When Os3GdB (P6_3/mmc, hexagonal) is calculated with r²SCAN, the bulk modulus K is 229 GPa.
When ScRbF4 (P2_1/m, monoclinic) is calculated with r²SCAN+rVV10, the bulk modulus K is 31 GPa.
When magnesium hexafluorozirconate (MgZrF6) (Fm-3m, cubic) is calculated with r²SCAN, the bulk modulus K is 82 GPa.
When ScCo2 (Fd-3m) (no spin) is calculated with GGA-PBE, the bulk modulus K is 163 GPa.
We ran r²SCAN on RhPt2NaO6 (R3, rhombohedral) and found that its bulk modulus K is 63 GPa.
We ran r²SCAN+rVV10 on LaCsO2 (P6_3/mmc, hexagonal) and found that its bulk modulus K is 74 GPa.
When NbScH4 (P4/mmm, tetragonal) is calculated with r²SCAN, the bulk modulus K is 137 GPa.
When NpCuFrTe3 (Cmcm, orthorhombic) is calculated with r²SCAN+rVV10, the bulk modulus K is 26 GPa.
When Ir7Ta (P4/mmm, tetragonal) is calculated with r²SCAN, the bulk modulus K is 361 GPa.
When LiI (Fm-3m) is measured, the bulk modulus is 19.2 GPa. When LiI (P63/mmc) is calculated with r²SCAN, the bulk modulus K is 21 GPa.
We ran r²SCAN on ThCl2F2 (I4_1/amd, tetragonal) and found that its bulk modulus K is 77 GPa.
As measured, HgSe (F-43m) has a bulk modulus of 50 GPa (zincblende). We ran r²SCAN+rVV10 on zinc-blende mercury selenide and found that its bulk modulus K is 53 GPa.